First-principles data

WSeTe (P-6m2) by PBE+D3(BJ) → formation energy -0.30 eV/atom
PbHgPt<sub>10</sub>Si<sub>2</sub> (#47) by DFT (PBEsol) → formation energy -0.35 eV/atom
HgNiC2O6 (R-3) by PBE+U → formation energy -1.50 eV/atom
Hg<sub>5</sub>S<sub>3</sub>Se<sub>2</sub> (#160) by DFT (PBEsol) → formation energy -0.18 eV/atom
NbN (Fm-3m) by PET-MAD-S 1.6 (machine-learned potential) → formation energy -1.13 eV/atom [observed: NbN (ε, hexagonal, P63/mmc): formation enthalpy -234 kJ/mol]
WCu (P4/nmm) by AM05 (remark: doubtful: it includes the strain energy of another functional's geometry) → formation energy 0.34 eV/atom
Ga2YB3N6 (P3m1) by WC (remark: doubtful: it includes the strain energy of another functional's geometry) → formation energy -0.42 eV/atom
Ag<sub>6</sub>SiMoO<sub>8</sub> (#146) by DFT (PBE) → formation energy -1.05 eV/atom